First-principles data

## GaAg2Ca4 (R-3m), (10-11)-oriented surface, 8.8 Å thick layer
MACE-MPA-0 (machine-learned potential) results
surface energy: 0.55 J/m2

## Al2Rh6B (Fm-3m), (111)-oriented surface, 9.0 Å thick layer
PBEsol results
surface energy: 2.15 J/m2

## Ba5Sb4 (Cmce), (001)-oriented surface, 9.0 Å thick layer
HSE06 results
surface energy: 0.38 J/m2

## WSc6Sb2 (P-62m), (10-10)-oriented surface, 13.1 Å thick layer
MACE-MPA-0 (machine-learned potential) results
surface energy: 0.94 J/m2

## PdZr6Te2 (P-62m), (10-10)-oriented surface, 20.0 Å thick layer
PBEsol results
surface energy: 1.45 J/m2

## ordered In0.5Al0.5P0.5Sb0.5 (P3m1), (11-20)-oriented surface, 10.6 Å thick layer
PBEsol+D3(BJ) results
remark: doubtful: it includes the strain energy of another functional's geometry
surface energy: 0.69 J/m2

## SrLiP (P-6m2), (11-20)-oriented surface, 8.5 Å thick layer
SevenNet-0 (machine-learned potential) results
surface energy: 0.76 J/m2

## CuCN2 (Cmcm), (100)-oriented surface, 7.4 Å thick layer
SevenNet-l3i5 (machine-learned potential) results
surface energy: 0.76 J/m2

## hcp Ag, (10-11)-oriented surface, 4.4 Å thick layer
BLYP results
remark: doubtful: it includes the strain energy of another functional's geometry
surface energy: 0.53 J/m2
experiment: Ag (Fm-3m): mean surface energy = 1.14 J/m² (crystal-vapour)

## Hf5Zn (Cmmm), (010) surface, 19.4 Å film
HISS results
remark: doubtful: it includes the strain energy of another functional's geometry
surface energy: 2.12 J/m2

## AlZn2Mg2 (P4/mbm), (100)-oriented surface, 9.9 Å thick layer
r2SCAN results
surface energy: 1.04 J/m2

## Cd3ZnS2Te2 (P3m1), (11-20) surface, 4.3 Å film
PBEsol+D3(BJ) results
remark: doubtful: it includes the strain energy of another functional's geometry
surface energy: 0.51 J/m2

## Pd3Np (P6_3/mmc), (0001)-oriented surface, 16.5 Å thick layer
PBEsol results
surface energy: 1.51 J/m2

## NbRuO4 (I4_1md), (110)-oriented surface, 4.8 Å thick layer
HISS results
remark: doubtful: it includes the strain energy of another functional's geometry
surface energy: 1.21 J/m2

## Al12Cr (Im-3), (001)-oriented surface, 11.2 Å thick layer
HSE06 results
remark: doubtful: it includes the strain energy of another functional's geometry
surface energy: 1.26 J/m2

## CoNiTe4 (C2/m), (010) surface, 5.7 Å film
r2SCAN results
remark: doubtful: it includes the strain energy of another functional's geometry
surface energy: 0.72 J/m2

## TaO (Pm-3m), (110)-oriented surface, 6.9 Å thick layer
PBEsol results
surface energy: 3.01 J/m2

## Ga2ZnRuSc4 (R-3m), (10-10)-oriented surface, 6.7 Å thick layer
HSE06 results
remark: doubtful: it includes the strain energy of another functional's geometry
surface energy: 1.65 J/m2

## Ga4MgSr (P-6m2), (11-20)-oriented surface, 4.4 Å thick layer
HISS results
remark: doubtful: it includes the strain energy of another functional's geometry
surface energy: 0.76 J/m2

## Sn2Al3RhSc3 (P-62m), (10-10)-oriented surface, 18.0 Å thick layer
HSE06 results
remark: doubtful: it includes the strain energy of another functional's geometry
surface energy: 1.11 J/m2

## ordered Mg0.75Zn0.25O (Cm), (010)-oriented surface, 6.6 Å thick layer
PBEsol results
surface energy: 1.34 J/m2

## In2Zr4N (I4_1/amd), (101)-oriented surface, 8.7 Å thick layer
LDA results
remark: doubtful: it includes the strain energy of another functional's geometry
surface energy: 1.93 J/m2

## Ga2MoTi3 (P4/mmm), (110)-oriented surface, 4.5 Å thick layer
HSE06 results
remark: doubtful: it includes the strain energy of another functional's geometry
surface energy: 2.10 J/m2

## CuNi2Ti (P4/mmm), (110)-oriented surface, 6.4 Å thick layer
EAM (force field) results
surface energy: 1.61 J/m2

## Zr2Pt2AlBi (I-42d), (110) surface, 4.5 Å film
HSE06 results
remark: doubtful: it includes the strain energy of another functional's geometry
surface energy: 1.66 J/m2

## NiIr2 (I4/mmm), (110)-oriented surface, 9.5 Å thick layer
r2SCAN results
surface energy: 2.91 J/m2

## MoPt2Ag (P4/mmm), (110) surface, 5.9 Å film
r2SCAN+SOC results
surface energy: 2.18 J/m2

## CuIn3 (P21/m), (110) surface, 3.5 Å film
optPBE-vdW results
remark: doubtful: it includes the strain energy of another functional's geometry
surface energy: 0.58 J/m2

## Al3CuIr2Hf3 (P-62m), (10-10)-oriented surface, 6.2 Å thick layer
r2SCAN results
surface energy: 2.34 J/m2

## VMo2CrN4 (P3m1), (11-20) surface, 5.5 Å film
MACE-MPA-0 (machine-learned potential) results
surface energy: 1.84 J/m2

## SnAu3Ag (C2/c), (001)-oriented surface, 9.7 Å thick layer
r2SCAN results
remark: doubtful: it includes the strain energy of another functional's geometry
surface energy: 0.53 J/m2

## CoNi3 (Imm2), (100) surface, 6.1 Å film
HSE06 results
remark: doubtful: it includes the strain energy of another functional's geometry
surface energy: 1.50 J/m2